Compound  Functional  Remark  Reaction energy relative to isolated adsorbed species, without coadsorbate interactions [eV]
the reaction CH3C(CH2)CH2* → CH3C(CH)CH2* + H* on Mo(321)  RPBE//rev-vdW-DF2  not checked against measurements  -0.21
the reaction CH3CHCHC* → CH2CHCHC* + H* on Ru(0001)  RPBE//rev-vdW-DF2  not checked against measurements  -0.26